DFT results

Formula & System & Method & Remark & Result \\
\hline
amorphous InGaZnO4 of low density (4.75 g/cm³) & In atom (bonded to 6 O at 2.07 to 2.31 Å), defect-free, quenched sample 5 & HSE06 on r2SCAN geometries & such values missed their lab check, which had only other elements; a learned potential made the glass & QCC C_Q for In-115 232 MHz \\
a-InGaZnO (In:Ga:Zn = 2:1:1) & In atom (neighbours O at 2.06, 2.09, 2.12 and 2.30 Å; H at 1.85 Å; nearest metal Ga at 3.11 Å; 1.85 Å from the defect) at an O vacancy holding two H (charge 0; as two H on metals; the missing O was bonded to 4 In; nearest metals In at 1.9 Å, In at 2.4 Å, In at 2.6 Å, In at 3.5 Å and In at 3.6 Å) & HSE06 on r2SCAN geometries & such values missed their lab check, which had only other elements; a learned potential made the glass; includes a lasting rearrangement of the glass & QCC C_Q for In-115 -121 MHz; EFG asymmetry parameter η 0.89 \\
a-InGaZnO (In:Ga:Zn = 10:1:1) & In atom (bonded to 4 O; to 6 O without the defect; 2.49 Å from the defect) at interstitial H (charge -1; as a hydroxyl; nearest metals In at 2.4 Å, In at 2.5 Å, In at 2.6 Å, In at 2.7 Å and In at 2.9 Å) & r²SCAN & such values missed their lab check, which had only other elements; a learned potential made the glass; the structure isn't a minimum in HSE06; it may ionize in a larger cell; metals trap two of the electrons, and in HSE06 such forms are almost never as stable as charge +1; includes a lasting rearrangement of the glass & QCC C_Q for In-115 117 MHz; EFG asymmetry parameter η 0.85 \\
indium zinc oxide (amorphous, 5 In per 1 Zn) & In atom (bonded to 5 O and 1 H; to 5 O without the defect; 2.34 Å from the defect) at an O vacancy holding two H (charge 0; as two H on metals; the missing O was bonded to 3 In; nearest metals In at 2.0 Å, In at 2.1 Å, In at 2.3 Å, In at 2.8 Å and In at 3.3 Å) & LAK on r2SCAN geometries & such values missed their lab check, which had only other elements; a learned potential made the glass & QCC C_Q for In-115 237 MHz \\
amorphous In-Ga oxide (In:Ga = 3:1) & In atom (bonded to 6 O at 2.04 to 2.42 Å), defect-free, quenched sample 3 & HSE06 on r2SCAN geometries & such values missed their lab check, which had only other elements; a learned potential made the glass & QCC C_Q for In-115 -296 MHz \\
amorphous In-Ga-Zn oxide (In:Ga:Zn = 3:1:2) & In atom (bonded to 6 O at 2.14 to 2.27 Å), defect-free, quenched sample 1 & HSE06 on r2SCAN geometries & such values missed their lab check, which had only other elements; a learned potential made the glass & QCC C_Q for In-115 119 MHz \\
amorphous In₂O₃ (a-In₂O₃) & In atom (bonded to 5 O at 2.04 to 2.22 Å) (the lower in coupling of 2 such), defect-free, quenched sample 1 & LAK on r2SCAN geometries & such values missed their lab check, which had only other elements; a learned potential made the glass; the sign means little, as η is near 1 & QCC C_Q for In-115 -216 MHz \\
a-InGaZnO (In:Ga:Zn = 4:1:1) & In atom (bonded to 5 O; 3.08 Å from the defect) at an O vacancy holding two H (charge 0; as two H on metals; the missing O was bonded to 3 In and 1 Ga; nearest metals In at 2.2 Å, In at 2.2 Å, In at 2.2 Å, Ga at 2.3 Å and In at 3.1 Å) & HSE06 on r2SCAN geometries & such values missed their lab check, which had only other elements; a learned potential made the glass & QCC C_Q for In-115 -122 MHz \\
a-InGaZnO (In:Ga:Zn = 2:2:1) & In atom (bonded to 5 O at 2.06 to 2.31 Å), defect-free, quenched sample 1 & LAK on r2SCAN geometries & such values missed their lab check, which had only other elements; a learned potential made the glass; the sign means little, as η is near 1 & QCC C_Q for In-115 -91 MHz \\